First-principles data

Compound	System	Functional	Remark	Result
initially bare monoclinic HfO2(-111), then modified (O replaced by 2 Cl: 5.3 per nm²)	recoil ejection of HfCl3 from the surface, kick along the outward normal to the group HfCl3 as a whole, which has 3 Hf-Cl bonds to the surface and whose Hf lies 1.59 Å below the highest atom, 1.31 nm² cell at 0 K, one trajectory after a recoil of 1.694 eV	r2SCAN molecular dynamics	may be off, as the trajectory didn't conserve energy well	gain in potential energy (at 53.04 fs) 0.58 eV; gain in potential energy (at 155.04 fs) 1.11 eV; gain in potential energy (at 371.03 fs) 1.17 eV; gain in potential energy (at 572.03 fs) 1.10 eV
(110) surface of aluminum, initially bare, with 1.1 chlorine atoms added per square nanometer	recoil ejection of AlCl from the surface, kick along the outward normal to the group fragment of 1 Al and 1 Cl as a whole, which has 7 Al-Al bonds to the surface and whose Al lies 2.15 Å below the highest atom, 0.90 nm² cell at 0 K, one trajectory after a recoil of 2.704 eV	r2SCAN molecular dynamics	-	gain in potential energy (at 20.77 fs) 0.41 eV; gain in potential energy (at 38 fs) 0.92 eV; gain in potential energy (at 65.19 fs) 1.55 eV; gain in potential energy (at 92.46 fs) 1.91 eV; gain in potential energy (at 135.31 fs) 2.25 eV; gain in potential energy (at 189.85 fs) 2.35 eV
(110) surface of molybdenum, initially bare, with 1.2 nitrogen atoms added per square nanometer	recoil ejection of N from the surface, single trajectory, topmost N bonded to 4 Mo atoms of the slab and given 6.955 eV of kinetic energy along the outward normal, 0.84 nm² supercell, T = 0 K	r2SCAN molecular dynamics	-	gain in potential energy (at 5.74 fs) 1.77 eV; gain in potential energy (at 13.21 fs) 4.61 eV; gain in potential energy (at 25.07 fs) 5.90 eV; gain in potential energy (at 41.5 fs) 6.33 eV; gain in potential energy (at 61.15 fs) 6.54 eV
Si(111), with one H on each top Si atom, after 5.2 exchanges per nm² of H for F	one impact of a neutral 25 eV Ar atom, incident along the normal, aimed at a point 0.1 Å from the highest Si atom, on a line that passes 0.10 Å from H 1.5 Å above the top and 0.10 Å from Si at the top, slab at 0 K, depths below the host's highest atom, negative above it	r2SCAN molecular dynamics	one trajectory, not a mean	gain in potential energy (at 35.3 fs) 7.57 eV; gain in potential energy (at 46.9 fs) 9.27 eV; gain in potential energy (at 114.7 fs) 15.69 eV; gain in potential energy (at 195.7 fs) 13.29 eV; gain in potential energy (at 249.7 fs) 11.43 eV; gain in potential energy (at 291.7 fs) 11.26 eV
Cu(111) without adsorbates	one impact of a neutral 50 eV Ar atom, 55° off normal, 0 K slab, initial line of flight 1.03 and 1.82 Å from two Cu atoms of the top layer, depth z positive into the slab from the outermost host atom	r2SCAN molecular dynamics	one trajectory, not a mean	gain in potential energy (at 26.1 fs) 3.31 eV; gain in potential energy (at 30.6 fs) 12.20 eV; gain in potential energy (at 31.6 fs) 13.63 eV; gain in potential energy (at 45.8 fs) 8.32 eV; gain in potential energy (at 66 fs) 5.15 eV; gain in potential energy (at 80.8 fs) 7.16 eV
adsorbate-free amorphous Al2O3	one impact of a neutral 5 eV H atom, incident at 90° to the surface plane, undeflected path 0.79 Å from O and 0.88 Å from Al, respectively 0.6 and 1.2 Å beneath the highest host atom, depth positive below that atom, target temperature 0 K	r2SCAN molecular dynamics	one trajectory, not a mean; a learned potential made the glass	gain in potential energy (at 12.9 fs) 0.57 eV; gain in potential energy (at 15.3 fs) 0.66 eV; gain in potential energy (at 17.7 fs) 0.84 eV; gain in potential energy (at 20 fs) 0.92 eV; gain in potential energy (at 22.3 fs) 0.88 eV; gain in potential energy (at 65.2 fs) 0.49 eV